vdW-DF-cx predicts that NbHf2TiO8 (P2, #3) has a calculated energy band gap of 0.00 eV.